{"compound": "InCuIr2Hf3Sb2", "space_group": "#44", "system": "(101) slab", "method": "PBEsol", "remark": "may be polar", "surface energy [J m-2]": 1.7}
{"compound": "ZrNi4In", "space_group": "F-43m", "system": "(211) surface", "method": "r2SCAN", "surface energy [J m-2]": 2.0}
{"compound": "Fe3CoSi4", "space_group": "R3", "system": "(3-1-21) surface", "method": "r2SCAN", "surface energy [J m-2]": 2.2}
{"compound": "Sc8Ag4Ga3Sn", "space_group": "Pm-3m", "system": "(110) surface", "method": "r2SCAN", "surface energy [J m-2]": 1.3}
{"compound": "Zn4PS2Br", "space_group": "#7", "system": "(230) slab", "method": "r2SCAN", "remark": "perhaps lowered by a distortion", "surface energy [J m-2]": 0.5}
{"compound": "TlInSeS", "space_group": "R3m", "system": "(10-14) surface", "method": "r²SCAN+rVV10", "surface energy [J m-2]": 0.4}
{"compound": "Sn2BaTe2", "space_group": "#164", "system": "(11-22) slab", "method": "r²SCAN+rVV10", "remark": "perhaps lowered by a distortion", "surface energy [J m-2]": 0.5}
{"compound": "AlZn2AgO4", "space_group": "#31", "system": "(230) slab", "method": "r2SCAN", "surface energy [J m-2]": 0.9}